Calculated properties

| Formula | Space group | System | Method | Remark | Impurity–vacancy binding energy (positive if attractive) [eV] |
|---|---|---|---|---|---|
| TiSi₂ (titanium disilicide) | Cmcm, #63 | Pt diffusion by exchange with a vacancy, Ti-site substitution plus Ti vacancy, a < c < b cell convention | RPBE on r2SCAN geometries | not checked against measurements | 0.26 |
| NbAl₃ (niobium trialuminide) | I4/mmm, #139 | Si diffusion by exchange with a vacancy, substitutional on the Al site, paired with V_Al | RPBE on r2SCAN geometries | not checked against measurements | 0.30 |
| ZrB₂ (zirconium boride) | P6/mmm, #191 | Nb diffusion by exchange with a vacancy, substitutional on the Zr site, paired with V_Zr | r²SCAN | not checked against measurements; may not be converged with the cell's size | 0.34 |
| AuAl₂ (gold dialuminide) | Fm3̄m, #225 | vanadium diffusion by exchange with a vacancy, substitutional on the Al site, paired with V_Al | optB86b-vdW on r2SCAN geometries | not checked against measurements | 0.32 |
| Ti₂CN | I4₁/amd, #141 | Os diffusion by exchange with a vacancy, ordered-alloy cell, substitutional defect at Ti as a complex with a Ti monovacancy | r²SCAN | not checked against measurements | 0.40 |
| CoSi₂ (cobalt disilicide) | Fm3̄m, #225 | Fe diffusion by exchange with a vacancy, substitutional on the Co site, paired with V_Co | RPBE on r2SCAN geometries | not checked against measurements | 0.07 |
| Ru-Ti compound RuTi | Pm3̄m, #221 | Sc diffusion by exchange with a vacancy, substitutional on the Ti site, paired with V_Ti | optB86b-vdW on r2SCAN geometries | not checked against measurements | -0.10 |
| MoC (molybdenum monocarbide) | P6̄m2, #187 | Ir diffusion by exchange with a vacancy, substitutional on the C site, paired with V_C | r²SCAN | not checked against measurements; may not be converged with the cell's size; the host rearranges differently round the pair and the lone vacancy | 1.22 |